Simulation summary

Formula, Symmetry, Method, Remark, Enthalpy of formation [eV/atom]
Ag₅Au₃, "P2/m, monoclinic", HSE06, -, -0.04
FePtO3, Cmmm, TPSS, doubtful: it includes the strain energy of another functional's geometry, -0.71
Ga2Au2Sn, P3m1, PBEsol+D3, doubtful: it includes the strain energy of another functional's geometry, -0.06
Cs₃FPo, "Pm-3m, cubic", PBEsol, -, -1.65